Calculated properties

r²SCAN predicts that Ti<sub>3</sub>MgLa<sub>2</sub>Ca<sub>2</sub>O<sub>12</sub> (No. 1) (remark: signs depend on the cell's orientation) has an e21 coefficient of -0.03 C/m², an e22 coefficient of -0.47 C/m², an e23 coefficient of -0.18 C/m², an e24 coefficient of -0.57 C/m², an e25 coefficient of 0.97 C/m² and an e26 coefficient of 2.47 C/m².
r²SCAN gives Nd2WO6 (P212121) (remark: signs depend on the cell's orientation) an e14 coefficient of 0.03 C/m², an e25 coefficient of 0.64 C/m² and an e36 coefficient of -0.16 C/m².
r2SCAN and HSE06 predicts that Cu2VO3(AsO4) (Cm) (remark: signs depend on the cell's orientation) has an e31 coefficient of -1.23 C/m², an e32 coefficient of -0.30 C/m², an e33 coefficient of 0.22 C/m² and an e35 coefficient of 0.52 C/m².
r2SCAN+U and HSE06 predicts that MnFe(PO4)2 (Pmc21) (remark: signs depend on the cell's orientation) has an e15 coefficient of -0.25 C/m², an e24 coefficient of 0.29 C/m², an e31 coefficient of 0.06 C/m², an e32 coefficient of 0.24 C/m² and an e33 coefficient of 0.12 C/m².